According to r²SCAN, HfPtSi [F-43m] has a calculated minimum direct band gap of 2.47 eV.
At the r2SCAN+rVV10 level, Cs2NaSnBr6 [P4/m] (no spin) shows a density ρ of 4.13 g cm⁻³ and an atomization energy per atom of 3.03 eV atom⁻¹.
At the r²SCAN level, AcNi$_4$Pb [Cmmm] shows a formation energy from the elements of -0.11 eV atom⁻¹.
At the r²SCAN level, BaGa$_4$ [I4/mmm] shows a magnetic moment per atom of 0.00 Bohr magnetons per atom.
According to GGA-PBE, Ga2P3O9F3 [P1] has a V/N of 18.3 A^3/atom.
According to r²SCAN, sodium manganese silicate [Pc] has a current spin polarization P (maximized over direction) of 0.0 %, a maximum altermagnetic spin splitting of 0.00 eV, an average altermagnetic spin splitting of 0.000 eV and a stabilization energy of the best altermagnetic state over the best non-altermagnetic state of -1.3 meV per magnetic atom.
At the DD-r2SCANH with spin-orbit coupling level, NaAgCl$_4$ [P2$_1$/c] shows a calculated bandgap energy of 3.13 eV.
According to r²SCAN, TiRuO$_4$ [I4$_1$md] has a stabilization energy of the best altermagnetic state over the best non-altermagnetic state of 63.0 meV per magnetic atom, an average altermagnetic spin splitting of 0.215 eV, a maximum altermagnetic spin splitting of 0.66 eV and a current spin polarization P (maximized over direction) of 16 %.
As measured, PbF2 (cubic, Fm-3m) has a band gap of 5.0 eV. According to GGA-PBE, PbF2 [P41212] has a calculated bandgap energy of 4.01 eV.
According to an optimally tuned hybrid (PBE-based), rock-salt cadmium sulfide has an optimally tuned α$_{SR}$ of 24.2 % and a WF spread Ω for the orbital used to tune the hybrid of 3.13 Å².
At the r2SCAN+rVV10 level, K$_2$AuAs [P-3m1] shows a modulus of rigidity of 6 GPa and an elastic modulus of 17 GPa.
According to DD-RSH-CAM with spin-orbit coupling, Sr$_3$SnSe$_4$ [Fmm2] has a calculated DD-RSH-CAM minimum direct gap minus fundamental gap of 0.04 eV.
At the HSE level, YbBiO4 [I41/a] shows a calculated minimum direct band gap of 2.51 eV and a density ρ of 9.68 g cm⁻³.
At the r²SCAN level, Ta$_2$Os$_3$Be [P6$_3$/mmc] shows a V/N of 14.6 A^3/atom.
At the r²SCAN level, Na$_2$CaGe [Pmmn] shows a magnetic moment per atom of 0.00 Bohr magnetons per atom.
According to r²SCAN, KRu$_3$O$_6$ [P-1] has a density ρ of 5.04 g cm⁻³ and an atomization energy per atom of 4.92 eV atom⁻¹.